Computed values

r2SCAN+rVV10 gives MgSnO2(OH)2 [P2_1/c] a cell volume per atom of 9 Å3/atom. DFT-r2SCAN predicts that a (021)-oriented surface of TaReBe [Cmcm] (remark: on (021), C next to Ta, H to Re and Ta) has an energy of dissociatively adsorbed CH4 with adjacent fragments, using the r²SCAN functional of -0.74 eV. r2SCAN+U gives Mn2CrSbO6 [R3] an elastic shear modulus of 60 GPa and a modulus of elasticity in tension of 160 GPa. DFT-r2SCAN gives Mg6Pt5Zn2 [Fd-3m] (spin-restricted) a volumetric mass density of 9.71 g cm⁻³, an energy of cohesion of 3.89 eV atom⁻¹ and a N(E_F) of 0.279 per eV per atom.